At the ωB97X-D3(BJ) level, the formation of MoH(C6H6)(CH3O)(CO)2 from Mo(C6H6)(CO)2 and CH3OH by gas-phase oxidative addition (remark: the path may end in a higher isomer of the product) shows an O–H distance in the product (broken bond) of 3.53 Å, a Mayer bond order between the formerly bonded O and H atoms in the product of 0.00, a r_Mo–O (new bond, product geometry) of 2.05 Å, a Mo–O Mayer bond order in the product (new bond) of 0.82, a r_Mo–H (new bond, product geometry) of 1.71 Å and a Mo–H Mayer bond order in the product (new bond) of 0.80.